DFT results

- TaRuW2Mo2 (I4/mmm, #139): LDA density of states within about 0.4 eV of the Fermi level 0.963 states/eV per atom